| Formula | Symmetry | System | Theory | Remark | Result |
|---|---|---|---|---|---|
| NH2/NH3-terminated GaN(0001) (3:1, one ligand on every top Ga) after NH2-to-F exchange at 1.0 sites/nm² | - | surface area of 1.05 nm² per cell | r²SCAN+rVV10 | the polar slab has an unscreened field | average Bader charge, before surface modification, on surface Ga atoms that receive 1 added F 1.67 e; mean Bader charge of surface Ga bonded to 1 added F, after modification 1.76 e; ⟨d(Ga–N)⟩ of the intact back bonds before modification for surface Ga bonded to 1 of the added F atoms 1.949 Å; final mean length of surviving Ga–N back bonds at surface Ga coordinated by 1 added F 1.921 Å |
| hydrogen transfer from adsorbed Ta(NH3)Cl3 to the N-terminated ε-TaN(10-11) surface to form adsorbed Ta(NH2)Cl3 | - | - | harmonic transition-state theory on RPBE//rev-vdW-DF2 | further bonds break past the saddle | log10 of the rate constant of the forward reaction in s⁻¹ at 200 °C 5.9; log10 of the rate constant of the forward reaction in s⁻¹ at 300 °C 7.0; log10 of the rate constant of the forward reaction in s⁻¹ at 400 °C 7.8; log10 of the reverse rate constant in s⁻¹ at 300 °C, per site at unit coverages -3.4 |
| gas-phase dissociative ionization e⁻ + Si(O)MeCl → SiOCl⁺ + CH3 + 2 e⁻ | - | - | ωB97M-V//ωB97X-D3(BJ) | not checked against measurements | thermodynamic threshold energy at 0 K 12.97 eV |
| gas-phase dissociative ionization e⁻ + Ru(EtCp)Me(CO) → RuMe(CO)⁺ + EtCp + 2 e⁻ | - | - | r²SCAN-D4//ωB97X-D3(BJ) | not checked against measurements | thermodynamic threshold energy at 0 K 11.20 eV |
| the reaction H2O* + F* → HF* + OH* on Al-terminated θ-CuAl2(001) | - | - | harmonic transition-state theory on rev-vdW-DF2 | this method missed its lab check on barriers; a lower minimum than the products' lies just after the saddle | log10 of the reverse rate constant in s⁻¹ at 300 °C, per site at unit coverages 13.0 |
| a-InGaZnO4 obtained at a quenching rate of 3 K ps⁻¹ | - | O atom (bonded to 1 In, 1 Ga and 2 Zn; 3.57 Å from the defect) at interstitial H (charge +1; as a hydroxyl; nearest metals Zn at 2.4 Å, Zn at 2.5 Å, In at 2.7 Å, Ga at 2.7 Å and Zn at 2.8 Å) | DFT-r2SCAN | such values missed their lab check; a learned potential made the glass; includes a lasting rearrangement of the glass | C_Q (e²qQ/h) of ¹⁷O 1.23 MHz; asymmetry parameter η of the electric field gradient tensor 0.34 |
| gaseous WCl5(NCO) | - | name: pentachloro(isocyanato)tungsten | ωB97X-D3(BJ) | - | center-to-ligand W-Cl separation 2.279 Å; W-N internuclear distance 1.923 Å; min ∠Cl-W-Cl 90 °; largest angle subtended at W by two Cl atoms 180 °; smallest Cl–W–N bond angle 90 °; maximum Cl–W–N valence angle 180 ° |
| gaseous NiS | - | name: nickel monosulfide | ωB97M-V//ωB97X-D3(BJ) | the singlet is spin-contaminated, so the true gap is probably about twice this | singlet–triplet electronic energy gap (E_S − E_T) 0.21 eV |
| vacant O site near the boundary between non-crystalline Al2O3 and non-crystalline SiO2 | - | within non-crystalline Al2O3, 1.2 Å from interface no. 1 | DFT-r2SCAN | one site in one model; a metastable level in HSE06; the same calculation in HSE06 missed its lab check | (+1/0) charge transition level above the a-Al2O3 VBM 2.63 eV |
| reaction Ni(Cp)* → Ni* + (Cp)* on Ni(111) | - | - | RPBE//rev-vdW-DF2 | this method puts whole depositions too far uphill | reaction energy relative to isolated adsorbed species, without coadsorbate interactions 0.79 eV |
| adsorbate-free Ir(111) | - | O atom (in CO; bonded to C; one of 2 alike) of reacted CoCp(CO)2 (split into C5H5Co (on Ir) and 2 × CO (on Ir)), 0.98 nm⁻² coverage | r²SCAN+rVV10 | other products may be lower | interatomic distance between bonded O and C atoms 1.15 Å; Δz above the uppermost heavy atom of the adsorbate-free surface 3.2 Å |
| Gd-doped monoclinic Hf0.5Zr0.5O2 (P21/c) with Gd on 6.25% of cation sites and charge-compensating vacancies on 1.56% of O sites | - | film constrained in plane to the (001) net of the polar phase, biaxially strained by 0%, own lowest-energy orientation, alloy modeled by one Hf15Zr15Gd2O63 SQS | DFT-PBEsol | not checked against measurements | energy relative to the polar o-phase (Pca2_1) film -34.3 meV per formula unit |
| α-quartz SiO2 | P3221 | C on Si's site next to a vacancy of O, charge -2, C1 symmetry | DFT-r2SCAN | the structure may be metastable in r2SCAN | average distance between the defect C atom and 2 neighboring O atoms 1.436 Å; total magnetic moment (spin contribution) 0 Bohr magnetons |
| α-AlF3 | R-3c | interstitial H | DD-RSH-CAM | this method missed its lab check on levels | no-phonon line energy for hole trapping by the defect in charge state 0 9.88 eV; reorganisation energy λ for hole capture by a centre of charge 0 5.95 eV; peak photon energy emitted if hole capture by the 0 charge state is radiative 3.93 eV; emission linewidth at 300 K for hole capture by the 0 charge state 1.37 eV |
| Si(100)-(2×1), with one H on each dimer atom | - | reaction MoOF4 → MoOF4* (in which the surface's Si-H bond parts), 1.18 nm² cell | r²SCAN+rVV10 | this method missed its lab check on barriers; a higher saddle may lie on the way; a spin crossing wasn't calculated; an electron probably moves on adsorption; its electronic state is in doubt; the path was followed in a higher electronic state | energy barrier with respect to the adsorbed state 1.30 eV |
| α-Al2O3(0001) slab with a fluorinated surface holding 10.2 F per nm² | - | reaction Al* + 3 F* + 2 Hacac(g) → Al vacancy + AlF(acac)2(g) + 2 HF(g) at a top Al atom (originally bonded to 3 F and 3 O), rebuilt surface, 1.37 nm² simulation cell | RPBE//r²SCAN+rVV10 | r2SCAN+rVV10 missed its lab check on which materials etch; the starting site has a lower form; the surface has many rebuilt forms, and lower ones may exist | overall reaction energy, normalised to the number of atoms removed 2.33 eV |
| antipolar orthorhombic (Pbca) ZrO2 doped with 6.25 cat.% Gd, charge-compensated by oxygen vacancies on 1.56% of the O sites | - | film constrained in plane to the (001) net of the polar phase, biaxially strained by -2%, own lowest-energy orientation, alloy modeled by one Zr30Gd2O63 SQS | DFT (LDA) | not checked against measurements | shortest cell edge in the pseudocubic setting 4.942 Å; second-longest pseudocubic lattice parameter 5.111 Å; largest pseudocubic lattice parameter 5.236 Å |
| amorphous Ga-Zn oxide (Ga:Zn = 1:5) | - | O atom (bonded to 1 Ga and 2 Zn; 2.87 Å from the defect) at an O vacancy holding one H (charge -1; as H on metal; the missing O was bonded to 1 Ga and 3 Zn; nearest metals Zn at 1.4 Å, Zn at 1.9 Å, Zn at 2.0 Å, Ga at 2.3 Å and Zn at 3.3 Å) | LAK on r²SCAN geometries | such values missed their lab check; a learned potential made the glass; it may ionize in a larger cell; metals trap two of the electrons, and in HSE06 such forms are almost never as stable as charge +1; the sign means little, as η is near 1 | C_Q (e²qQ/h) of ¹⁷O 4.13 MHz |
| molybdenum | Im-3m | (5 5 -2) surface plane, non-reconstructed, misoriented from the (110) plane | r²SCAN+rVV10 on rescaled PBEsol geometries | not checked against measurements | vacuum work function 4.2 eV |
| reaction Ti(N(CH3)2)3(Cp)* + H* → Ti(N(CH3)2)2(Cp)* + HN(CH3)2* on Al-terminated Al3Ti(110) | - | - | r²SCAN+rVV10//rev-vdW-DF2 | the same calculation in rev-vdW-DF2 missed its lab check; may include the slab's own magnetism; a lower path, on which other bonds change too, may exist; only an estimate, as no saddle converged | E_a relative to separately adsorbed reactants 1.18 eV |
| gaseous Si(SiH3)F | - | name: fluoro(silyl)silicon | ωB97M-V//ωB97X-D3(BJ) | - | ground-state spin multiplicity (2S + 1) 1 |
| boron-doped wurtzite Al0.67Sc0.33N (8.33% of cation sites) | - | (0001) film, biaxial strain ε = 0%, one quasi-random cation arrangement in an Al28Sc16B4N48 cell | r²SCAN+rVV10 | this method missed its lab check | thickness-extensional coupling factor squared, k_t² 13.6 % |
| the aqueous cleavage of the Si-O bond of Si(OH)3-OSi(OH)3 (a cluster model of SiO2) by OH⁻ with N(CH3)4⁺ | - | 3 further explicit waters, etchant at 1 mol/L, its parts already together, associative path | ωB97M-V/SMD//B3LYP-D4 | this method missed its lab check; the change with temperature is unreliable | ΔG‡ at 80 °C (maximum rise in G from the reactants or any prior minimum) 60.1 kJ/mol; log10(k_Eyring/s⁻¹) per bond at 80 °C with 1 mol/L pre-associated etchant 4.0 |
| SiH4(ad) + F(ad) → SiH3(ad) + HF(ad) on TiSi2(021) (C49 phase, Si termination, a < c < b) | - | - | rev-vdW-DF2 | this method missed its lab check; a lower path, on which other bonds change too, may exist | E_a relative to separately adsorbed reactants 1.40 eV |
| vacuum-separated HfO2 (101) slab containing 5 cation planes and constructed from the tetragonal structure (space group P42/nmc) | - | hkl in the 3.6 × 3.6 × 5.2 Å cell setting, NH-for-O substitution at 4 per 45 Å² on each face | r²SCAN+rVV10 | not checked against measurements; it may have no barrier to the lower form; sensitive to the arrangement of H; only metastable | unsigned vacuum potential jump ΔV_vac between opposite faces 0.01 eV; change in ionization potential relative to the bare film (from the bulk VBM, averaged over both surfaces) -1.64 eV |
| gas-phase dissociative electron attachment e⁻ + ZnMe(O2CH) → Zn(O2CH) + CH3⁻ | - | - | B2GP-PLYP-D3(BJ)//ωB97X-D3(BJ) | not checked against measurements | thermodynamic threshold energy at 0 K 3.11 eV |
| NaTl-type lithium aluminide | - | - | DFT-r2SCAN | not checked against measurements | product of bulk resistivity and electron mean free path, ρ₀λ, for constant mean free path 42.1 ×10⁻¹⁶ Ω m² |
| β-Si3N4(0001) covered with NH2 (6.0 nm⁻²) and NH (6.0 nm⁻²) | - | band of the rock of NH2 bonded to two Si (one mode per cell) at the reacting site before the step N-MoCl4* + NH3 → N-MoCl3(NH2)* + HCl (earlier: MoCl5 binds at N-H and loses Cl as HCl; one surface proton had also moved), in-plane cell area of 1.5 nm² | r²SCAN+rVV10 | not checked against measurements; less sure, as it couples to atoms that were held | surface-normal component of the infrared intensity per cell 4.8 km/mol |
| zinc-blende ZnSe | F-43m | Sb on Zn's site | r²SCAN with HSE06 band edges | the host's gap may be too narrow | (2+/+) level relative to the valence band maximum 0.34 eV; (2+/+) level's depth below the conduction band minimum 2.08 eV; (+/0) level relative to the valence band maximum 1.82 eV; (+/0) level's depth below the conduction band minimum 0.60 eV |
| electron-attachment-induced fragmentation of vapor-phase WHF2 into WF2⁻ and neutral H | - | - | ωB97M-V//ωB97X-D3(BJ) | not checked against measurements; a ground state's spin is unsure | thermodynamic threshold energy at 0 K 1.46 eV |
| gas-phase dissociative electron attachment e⁻ + BCl(NEt2) → B(NEt2) + Cl⁻ | - | - | PBE0-D3(BJ)//ωB97X-D3(BJ) | not checked against measurements | thermodynamic threshold energy at 0 K 0.51 eV |
| Mg (single atom) / free-standing 1L h-BN with one V_N | - | at the first-order saddle point of the penetration path | r²SCAN+rVV10 | - | out-of-plane position relative to the sheet centre plane -0.16 Å; Bader charge on the Mg atom 1.64 e; Hirshfeld spin moment of Mg 0.11 Bohr magnetons; M_tot 1 Bohr magnetons; r_min(Mg–N) 1.88 Å; r_min(Mg–B) 2.19 Å |